Calculated properties

compound, symmetry, functional, remark, ΔEf [eV/atom]
monoclinic PbAgLiK2O4, Cm, PBEsol, -, -1.12
triclinic C16H10ZnN4O2, P-1, LAK, doubtful: it includes the strain energy of another functional's geometry, -0.20
monoclinic Ga3B3P2Sb4, Cm, PBEsol, -, 0.08
tetragonal ZnCoBa2N, P4/mmm, rev-vdW-DF2, -, -0.41